Computed values

formula  symmetry  system  theory  remark  formation energy [eV]
GeTiO4  Cmmm  neutral titanium vacancy, vs. pure elements, 24 atoms/cell  DFT (PBE)  doubtful: it includes the strain energy of another functional's geometry  14.46